compound, system, theory, remark, "outward kinetic energy of escaped molybdenum (estimated, 7.082 eV recoil) [eV]", "outward kinetic energy of escaped molybdenum (estimated, 7.814 eV recoil) [eV]", "outward kinetic energy of escaped molybdenum (estimated, 9.939 eV recoil) [eV]"
surface obtained by adding 5.1 F atoms per nm² to bare Mo(100), "recoil ejection of Mo from the surface, Mo pushed directly away from the surface along its normal, 9 Mo-Mo and 1 Mo-F bonds holding it, 1.48 Å beneath the uppermost atom, 0.79 nm² cell at 0 K", r2SCAN molecular dynamics, not checked against measurements; r2SCAN probably overstates the slab's magnetism, 0.11, 0.77, 2.59